| formula | symmetry | theory | remark | result |
|---|---|---|---|---|
| CrZrVO6 | P42nm | r2SCAN+U | - | electron effective mass 1.70 electron masses |
| TaV8W3 | P3m1 | r2SCAN | - | electrons per atom (filled shells, Ta 5d) 4.0; band centre from the Fermi level (filled shells, Ta 5d) -2.06 eV; electrons per atom (filled shells, V 3d) 4.0; band centre from the Fermi level (filled shells, V 3d) -1.76 eV; electrons per atom (filled shells, W 5d) 4.9; band centre from the Fermi level (filled shells, W 5d) -2.29 eV |
| MgCoZn2 | I4/mmm | r2SCAN | - | mean spins with what they induce (Co) 1.13 μB |
| Y-Zr-Cu compound YZrCu₄ | P4/mmm | r2SCAN | - | field gradient Vzz (Y) -0.61 ×10²¹ V/m²; field gradient's asymmetry (Y) 0.00; field gradient Vzz (Zr) 3.32 ×10²¹ V/m²; field gradient's asymmetry (Zr) 0.00; quadrupole coupling size (Zr) 14.1 MHz; highest NQR line (Zr) 4.24 MHz |
| Ho₂CrO₆ (holmium chromium oxide) | C2/c | HSE06 | 4f levels left out | computed band gap 3.05 eV |
| In₂PoSe₂ | I4₁md | r2SCAN+rVV10 | - | field gradient Vzz (In) -8.72 ×10²¹ V/m²; field gradient's asymmetry (In) 0.34; quadrupole coupling size (In) 163 MHz; highest NQR line (In) 26.9 MHz; field gradient Vzz (Po) -130 ×10²¹ V/m²; field gradient's asymmetry (Po) 0.06 |
| Ba₂RhIrN₂ (barium rhodium iridium nitride) | Pmmm | r2SCAN | - | width of hyperbolic range 1.28 eV; mean interband ε2 from 800 to 2500 nm 8.1 |
| BaSrSiO4 | P212121 | r2SCAN | - | bulk over shear modulus 1.76; longitudinal sound speed 5.49 km/s; transverse sound speed 3.12 km/s; mean sound speed 3.47 km/s; Debye temperature 421 K; minimum lattice thermal conductivity 1.1 W/(m K) |
| BaY₄Si₅O₁₇ | P2₁/m | r2SCAN | - | bulk over shear modulus 2.21; longitudinal sound speed 6.75 km/s; transverse sound speed 3.59 km/s; mean sound speed 4.01 km/s; Debye temperature 502 K; minimum lattice thermal conductivity 1.4 W/(m K) |
| Rb2Mg2BiAs | P4mm | r2SCAN shifted to the HSE06 gap with spin–orbit coupling | - | refractive index at long wavelengths 2.78; electronic permittivity 7.74; refractive index at 589 nm 3.27; birefringence at long wavelengths 0.102; birefringence at 589 nm 0.108; onset of direct absorption at 1 per μm 1.14 eV |
| La-Zn-In compound La₂ZnIn | P4/mmm | r2SCAN | - | plasma frequency 3.28 eV; rms Fermi velocity 3.83 ×10⁵ m/s; resistivity times mean free path 21.7 ×10⁻¹⁶ Ω m²; lowest plasma frequency 3.16 eV; highest plasma frequency 3.50 eV; resistivity times mean free path along best axis 19.8 ×10⁻¹⁶ Ω m² |
| TiCuSn2 | P4/nmm | r2SCAN | - | electrons per atom (filled shells, Ti 3d) 3.0; band centre from the Fermi level (filled shells, Ti 3d) -1.48 eV; electrons per atom (filled shells, Cu 3d) 9.7; band centre from the Fermi level (filled shells, Cu 3d) -3.33 eV; electrons per atom (filled shells, Sn 5s) 1.4; band centre from the Fermi level (filled shells, Sn 5s) -7.70 eV |
| BaAu5 | R32 | r2SCAN | - | reflectance (450 nm) 40 %; reflectance (550 nm) 51 %; reflectance (633 nm) 62 %; reflectance (650 nm) 64 % |
| LiTlMnCl₆ (lithium thallium manganese chloride) | P312 | r2SCAN+U+rVV10 | - | energy above hull 25 meV/atom; density 3.97 g/cm³; formation energy with spin-orbit coupling -1.348 eV/atom |
| BaCa₂Pt₇B₂ (barium calcium platinum boride) | R3̄m | r2SCAN | - | plasma frequency 3.09 eV; rms Fermi velocity 5.24 ×10⁵ m/s; resistivity times mean free path 28.6 ×10⁻¹⁶ Ω m²; lowest plasma frequency 2.70 eV; highest plasma frequency 3.75 eV; resistivity times mean free path along best axis 21.1 ×10⁻¹⁶ Ω m² |
| Tl₂MnTe₃O₁₂ | R3̄m | r2SCAN shifted to the HSE06 gap | - | refractive index at long wavelengths 2.12; electronic permittivity 4.51; refractive index at 589 nm 2.21; birefringence at long wavelengths 0.071; birefringence at 589 nm 0.091; Abbe number 16 |
| La4FeSb2Se10 | Pbcm | r2SCAN+rVV10 | - | electron effective mass 1.90 electron masses |
| SrZnF₄ (strontium zinc fluoride) | P2₁/c | r2SCAN | - | energy above hull 16 meV/atom; cohesive energy 4.53 eV/atom; density 4.58 g/cm³ |
| C9H14Cl6N2O4 | P21 | r2SCAN+rVV10 | - | mean Bader basin volume (C) 6.8 Å³; mean Bader basin volume (H) 4.9 Å³; mean Bader basin volume (O) 16.8 Å³; mean Bader basin volume (N) 10.4 Å³; mean Bader basin volume (Cl) 29.6 Å³ |
| NaUBr₄ (sodium uranium bromide) | C2/m | r2SCAN+rVV10 | - | mean Bader charge (Na) 0.88 e; mean Bader charge (U) 1.99 e; mean Bader charge (Br) -0.72 e |
| Zr₃Ti₃NiSb₂ (zirconium titanium nickel antimonide) | P6̄2m | r2SCAN | - | quadrupole coupling size (Ti) 6.88 MHz; highest NQR line (Ti) 1.42 MHz; field gradient Vzz (Ni) 2.21 ×10²¹ V/m²; field gradient's asymmetry (Ni) 0.43; quadrupole coupling size (Ni) 8.66 MHz; highest NQR line (Ni) 4.46 MHz |
| BaHo₂S₄ (barium holmium sulfide) | Pnma | r2SCAN+rVV10 | - | volume 25.1 Å³ per atom |
| RbV3Cl12 | P-3 | r2SCAN+U+rVV10 | - | site moments (V) 1.20 μB |
| Hf-Pd-In compound Hf₆PdIn₂ | P6̄2m | r2SCAN | - | field gradient Vzz (Pd) 19.3 ×10²¹ V/m²; field gradient's asymmetry (Pd) 0.00; quadrupole coupling size (Pd) 309 MHz; highest NQR line (Pd) 92.6 MHz; field gradient Vzz (In) 17.1 ×10²¹ V/m²; field gradient's asymmetry (In) 0.00 |